| crystal | symmetry | system | functional | remark | result |
|---|---|---|---|---|---|
| Sc2GaN3 | P-3m1 | -1.2% biaxial strain in the (0001) plane | r2SCAN | - | E_strain 5.162 meV/atom; average in-plane stress (tensile positive) -6.587 GPa |
| Cu2GaAlO4 | P-3m1 | uniaxial strain ε = +2% along [0001] | PBEsol | - | E_strain 5.938 meV/atom; uniaxial stress σ (positive in tension) 9.272 GPa |
| chalcopyrite magnesium silicon nitride | I-42d | uniaxial strain ε = +0.8% along [001] | vdW-DF-cx | doubtful: it includes the strain energy of another functional's geometry | E_strain 0.650 meV/atom |
| SnGeO4 | Cmmm | uniaxial strain ε = +3% along [100] | PET-MAD-S 1.6 (machine-learned potential) | - | E_strain 10.15 meV/atom; uniaxial stress σ (positive in tension) 9.936 GPa |
| cadmium diiodide | - | two-dimensional structure, +1.5% in-plane biaxial strain | PBEsol | - | E_strain 2.534 meV/atom; mean in-plane stress (σ_xx + σ_yy)/2 (negative in compression) 0.510 N/m |
| La3Ru8B6 | Fmmm | [100]–[001] shear strain: +5.4% | PET-OMat-S (machine-learned potential) | - | E_strain 9.653 meV/atom; shear stress τ 4.001 GPa |
| Hg5Se2Te3 | R3m | (001) in-plane biaxial strain of +2% | PBEsol | - | E_strain 5.979 meV/atom; average in-plane stress (tensile positive) 1.424 GPa |
| CoZnAsBr | R3m | (0001) in-plane biaxial strain of -1.2% | PET-MAD-S 1.6 (machine-learned potential) | - | E_strain 1.533 meV/atom; average in-plane stress (tensile positive) -1.005 GPa |